DFT results

dipolar dissociation (DD) channel e⁻ + WO2(OH)2 → O⁻ + [WO(OH)2]⁺ + e⁻ (gas phase) by CCSD(T)//ωB97X-D3(BJ) (remark: not checked against measurements) → reaction threshold energy from thermochemistry at 0 K 13.51 eV
gaseous Nb(NtBu)F⁻, quartet, anion of: (tert-butylimido)fluoroniobium by r²SCAN-D4//ωB97X-D3(BJ) (remark: the doublet is spin-contaminated, so the true gap may differ much; a ground state's spin is unsure) → change in electronic energy from quartet to doublet 0.23 eV
amorphous-phase In2O3, O atom (bonded to 4 In at 2.14 to 2.25 Å), defect-free, melt-quenched sample 3 by r²SCAN with semicore states (remark: such values missed their lab check; a learned potential made the glass) → ¹⁷O NMR quadrupolar coupling parameter C_Q 1.86 MHz
C2H6 on clean Cu(111), molecular adsorption, coverage 1.14 nm⁻² by vdW-DF2 (remark: the same calculation in r2SCAN+rVV10 missed its lab check) → adsorption energy, defined as E(adsorbate/surface) − E(surface) − E(free adsorbate) -0.20 eV